We ran r2SCAN+rVV10 on vacancy-ordered double perovskite Cs2HfBr6 (Fm-3m) and found that its ΔHf is -1.93 eV per atom. In the lab, Cs2HfBr6 (Fm-3m) shows a formation enthalpy of -1793 kJ/mol, or -2.065 eV/atom (298 K).
We ran r2SCAN+rVV10 on Cu2ZnSnS4 (Pc) and found that its total magnetic moment per atom is 0.00 μ_B/atom.
When LaPd₂Ge₂ (I4/mmm) is calculated with DFT (r2SCAN), the ΔHf is -0.89 eV per atom.
When K2MnF6 (P-3m1) is calculated with r2SCAN+U, the total magnetic moment per atom is 0.00 μ_B/atom.
When pyrite-type OsTe₂ (spin-restricted) is calculated with DFT (r2SCAN), the mass per unit volume is 11.07 g/cm3, the cohesive energy (E_coh) is 4.35 eV per atom and the D(EF) is 0.015 per eV per atom.
We ran PBEsol, fully quasi-harmonic on ReRu (Pmma) and found that its mean linear thermal expansion coefficient at 300 K (full QHA, PBEsol) is 5.6 ppm/°C.
We ran DFT (r2SCAN) on ThFeSi (I4₁md) and found that its total magnetic moment per atom is 0.00 μ_B/atom.
We ran DFT (r2SCAN) on antiperovskite Co₃ZnN and found that its bulk modulus B0 is 218 GPa.